Calculated properties

When V3W3Al2 (space group R32, No. 155) is calculated with r²SCAN, the bulk elastic modulus is 217 GPa.
We ran r²SCAN on Zr6IrAs2 (space group P-62m, No. 189) and found that its bulk elastic modulus is 135 GPa.
We ran r²SCAN on LaYInGa (space group P4mm, No. 99) and found that its bulk elastic modulus is 59 GPa.
When La2YBi3 (space group P-3m1, No. 164) is calculated with r²SCAN+rVV10, the bulk elastic modulus is 55 GPa.
We ran r²SCAN on ErCo3Si2 (space group Imma, No. 74) and found that its bulk elastic modulus is 188 GPa.
When YTiIr2Ga (space group I-4m2, No. 119) is calculated with r²SCAN, the bulk elastic modulus is 156 GPa.
When SrCaRuO4 (space group I4mm, No. 107) is calculated with r²SCAN, the bulk elastic modulus is 152 GPa.
When C8H10Cu2F4N4O2 (space group P2_1/c, No. 14) is calculated with r²SCAN+rVV10, the bulk elastic modulus is 31 GPa.
We ran r²SCAN+rVV10 on ZrTaTe4 (space group P-3m1, No. 164) and found that its bulk elastic modulus is 31 GPa.
When MgCoRuSi (space group F-43m, No. 216) is calculated with r²SCAN, the bulk elastic modulus is 171 GPa.
We ran r²SCAN+rVV10 on TlAlS2 (space group C2/c, No. 15) and found that its bulk elastic modulus is 40 GPa.
When YNiIn5 (space group P4/mmm, No. 123) is calculated with r²SCAN, the bulk elastic modulus is 71 GPa.
We ran r²SCAN on Cu15Ta3Nb2S20 (space group P-42m, No. 111) and found that its bulk elastic modulus is 43 GPa.
When Co3Ge (space group Fm-3m, No. 225) is calculated with r²SCAN, the bulk elastic modulus is 199 GPa.
When CaAg2ZnF8 (space group P-1, No. 2) is calculated with r²SCAN, the bulk elastic modulus is 62 GPa.
When Cu5Ag (space group P4/mmm, No. 123) is calculated with r²SCAN, the bulk elastic modulus is 149 GPa.
When Dy2W3O12 (space group C2/c, No. 15) is calculated with r²SCAN, the bulk elastic modulus is 82 GPa.
When Na3BP2 (space group P2_1/c, No. 14) is calculated with r²SCAN, the bulk elastic modulus is 26 GPa.
We ran r²SCAN on Sr2CoAuN (space group P4/mmm, No. 123) and found that its bulk elastic modulus is 70 GPa.
When In2Se5 (space group C2/m) is calculated with r²SCAN+rVV10, the bulk elastic modulus is 23 GPa.
We ran r²SCAN on YZrAs2 (space group R-3m) and found that its bulk elastic modulus is 103 GPa.
We ran r²SCAN+rVV10 on La4AgSe2S (space group P2/m, No. 10) and found that its bulk elastic modulus is 70 GPa.
We ran r²SCAN+rVV10 on Tl2AgTaS4 (space group P21/c) and found that its bulk elastic modulus is 31 GPa.
When LaMgAu2Al2 (space group P-3m1, No. 164) is calculated with r²SCAN, the bulk elastic modulus is 89 GPa.